DFT results

formula & case & method & remark & electron work function (EWF) with adsorbate [eV] \\
\hline
clean (110)-oriented RuAl surface & reacted hexafluorobutadiene (split into 3 × F (on Al and Ru) and C4F3 (on Al and Ru)), coverage 1.00 per nm² & r²SCAN on r²SCAN+rVV10 geometries & other products may be lower & 5.19 \\
0.25 ML O(hcp)/Ru(0001)-(2×2) & intact adsorbed hexafluorobutadiene, coverage 0.99 per nm² & r²SCAN on r²SCAN+rVV10 geometries & at best metastable, as a reacted form is lower; a bond of the surface opens & 5.92 \\
pristine Mo(110) & intact adsorbed RuCp2, coverage 0.89 per nm² & r²SCAN on r²SCAN+rVV10 geometries & partly dissociated, with a bond stretched by over 18% & 3.58 \\
clean (100)-oriented TiN surface & intact adsorbed SiMe3(NMe2), coverage 0.86 per nm² & r²SCAN on r²SCAN+rVV10 geometries & - & 2.05 \\